Calculated properties

Calculations on triclinic ZnFe2V3O11 (P-1) with r2SCAN+U yield a maximum local moment m_max of 3.86 Bohr magnetons, a net magnetization of 0.00 T and an energy by which FM order is favored over the best competing order of -6 meV per magnetic atom.
Calculations on Co2B6O9F3(NO3) (R3) with r2SCAN+U+rVV10 (remark: the magnetic order is undecided) yield a maximum local moment m_max of 2.65 Bohr magnetons, a net magnetization of 0.29 T and an energy by which FM order is favored over the best competing order of 0.0 meV per magnetic atom.
Calculations on monoclinic BiMnSiO5 (C2/c) with hybrid DFT (HSE06) yield a maximum local moment m_max of 3.24 Bohr magnetons, a net magnetization of 0.00 T and an energy by which FM order is favored over the best competing order of -4 meV per magnetic atom.
Calculations on trigonal LaIr2O6 (P-31m) with DFT (r2SCAN) yield a maximum local moment m_max of 0.63 Bohr magnetons, a net magnetization of 0.00 T and an energy by which FM order is favored over the best competing order of -7 meV per magnetic atom.
Calculations on tetragonal MnFeH2 (P4/mmm) with DFT (PBEsol) (remark: the magnetic order is undecided) yield a maximum local moment m_max of 0.81 Bohr magnetons, a net magnetization of 0.00 T and a magnitude of the spin polarisation P at the Fermi energy of 0.00 %.
Calculations on monoclinic FeSb3O6 (P21/c) with r2SCAN+U+rVV10 yield a maximum local moment m_max of 3.80 Bohr magnetons, a net magnetization of 0.00 T and an energy by which FM order is favored over the best competing order of -213 meV per magnetic atom.
Calculations on NbMn2AlC2 (P63/mmc) with DFT (r2SCAN) yield a maximum local moment m_max of 2.01 Bohr magnetons, a net magnetization of 0.00 T, a magnitude of the spin polarisation P at the Fermi energy of 0.00 % and an energy by which FM order is favored over the best competing order of -50 meV per magnetic atom.
With DFT (r2SCAN), we obtain for tetragonal NbIn5Al (P4/mmm) a maximum local moment m_max of 0.78 Bohr magnetons, a net magnetization of 0.00 T, a magnitude of the spin polarisation P at the Fermi energy of 0.00 % and an energy by which FM order is favored over the best competing order of -11 meV per magnetic atom.
Calculations on Fe7Co8Sn (R-3m) with DFT (r2SCAN) yield a maximum local moment m_max of 3.14 Bohr magnetons, a net magnetization of 2.15 T, a magnitude of the spin polarisation P at the Fermi energy of 14 % and an energy by which FM order is favored over the best competing order of 19 meV per magnetic atom.
With r2SCAN+U, we obtain for tetragonal SrAcFeReO6 (P4/mmm) a maximum local moment m_max of 3.89 Bohr magnetons, a net magnetization of 0.00 T and an energy by which FM order is favored over the best competing order of -323 meV per magnetic atom.
With DFT (r2SCAN), we obtain for orthorhombic Mn2Pd2Be (Immm) a maximum local moment m_max of 3.84 Bohr magnetons, a net magnetization of 0.00 T, a magnitude of the spin polarisation P at the Fermi energy of 0.00 % and an energy by which FM order is favored over the best competing order of -15.3 meV per magnetic atom.
With DFT (r2SCAN), we obtain for orthorhombic BaFeSn (Pmma) a maximum local moment m_max of 3.05 Bohr magnetons and a magnitude of the spin polarisation P at the Fermi energy of 19 %.
With DFT (r2SCAN), we obtain for monoclinic Ga2V4S7 (C2/m) a maximum local moment m_max of 2.32 Bohr magnetons, a net magnetization of 0.00 T and an energy by which FM order is favored over the best competing order of -233 meV per magnetic atom.
Calculations on FeMoCl6 (P-31m) with r2SCAN+U+rVV10 yield a maximum local moment m_max of 4.01 Bohr magnetons, a net magnetization of 0.00 T and an energy by which FM order is favored over the best competing order of -104 meV per magnetic atom.
With DFT (r2SCAN), we obtain for orthorhombic TiMoMn2Si2 (Pmc21) a maximum local moment m_max of 2.52 Bohr magnetons, a net magnetization of 0.60 T, a magnitude of the spin polarisation P at the Fermi energy of 6 % and an energy by which FM order is favored over the best competing order of 17 meV per magnetic atom.
With DFT (PBEsol), we obtain for orthorhombic Nb2Fe (Pmmm) a maximum local moment m_max of 1.16 Bohr magnetons, a net magnetization of 0.20 T, a magnitude of the spin polarisation P at the Fermi energy of 18 % and an energy by which FM order is favored over the best competing order of 11 meV per magnetic atom.
With r2SCAN+U, we obtain for monoclinic Ba2NiPdO5 (C2/c) a maximum local moment m_max of 0.85 Bohr magnetons, a net magnetization of 0.00 T and an energy by which FM order is favored over the best competing order of -18 meV per magnetic atom.
Calculations on NiFeAl2S5 (P2221) with r2SCAN+rVV10 yield a maximum local moment m_max of 3.46 Bohr magnetons, a net magnetization of 0.01 T and a magnitude of the spin polarisation P at the Fermi energy of 16 %.
With DFT (r2SCAN), we obtain for orthorhombic Y2Fe3CoGe4 (C222) (remark: the magnetic order is undecided) a maximum local moment m_max of 2.63 Bohr magnetons, a net magnetization of 0.00 T, a magnitude of the spin polarisation P at the Fermi energy of 0.00 % and an energy by which FM order is favored over the best competing order of -2.4 meV per magnetic atom.
Calculations on monoclinic Ba3ScInN4 (P21/m) with r2SCAN+rVV10 yield a maximum local moment m_max of 0.25 Bohr magnetons, a net magnetization of 0.00 T, a magnitude of the spin polarisation P at the Fermi energy of 0.00 % and an energy by which FM order is favored over the best competing order of -33 meV per magnetic atom.
Calculations on orthorhombic V3In2Sn5 (Fmm2) with DFT (r2SCAN) yield a maximum local moment m_max of 2.25 Bohr magnetons, a net magnetization of 0.00 T, a magnitude of the spin polarisation P at the Fermi energy of 0.00 % and an energy by which FM order is favored over the best competing order of -68 meV per magnetic atom.
With DFT (r2SCAN), we obtain for rhombohedral CoNiCu3 (R-3m) (remark: the magnetic order is undecided) a maximum local moment m_max of 1.95 Bohr magnetons, a net magnetization of 0.00 T, a magnitude of the spin polarisation P at the Fermi energy of 0.00 % and an energy by which FM order is favored over the best competing order of -1 meV per magnetic atom.
With DFT (r2SCAN), we obtain for orthorhombic BaLa5Ga3 (Amm2) a maximum local moment m_max of 0.22 Bohr magnetons, a net magnetization of 0.08 T, a magnitude of the spin polarisation P at the Fermi energy of 75 % and an energy by which FM order is favored over the best competing order of 8 meV per magnetic atom.
Calculations on tetragonal FeRuAl2 (P4/mmm) with DFT (r2SCAN) yield a maximum local moment m_max of 2.43 Bohr magnetons, a net magnetization of 0.00 T, a magnitude of the spin polarisation P at the Fermi energy of 0.00 % and an energy by which FM order is favored over the best competing order of -33.9 meV per magnetic atom.